Computed values

Calculations on LaCuSb2 (P4/nmm) (r2SCAN structure) with PBEsol + Boltzmann transport with a constant mean free path (remark: the same calculation in r2SCAN missed its lab check; without dispersion, so weakly bound layers or chains may lie too far apart; the mean Hall coefficient's sign depends on the scattering that is assumed; so anisotropic that a polycrystal's value can lie far from the mean) yield an ordinary RH at 295 K (H ∥ a, low-field limit, negative if electron-like) of 11.9 ×10⁻¹⁰ m³/C, an ordinary part of the weak-field Hall coefficient at 295 K for H//c (RH < 0 if electron-like) of 5.32 ×10⁻¹⁰ m³/C and an orientationally averaged weak-field ordinary Hall coefficient at 295 K of 9.68 ×10⁻¹⁰ m³/C.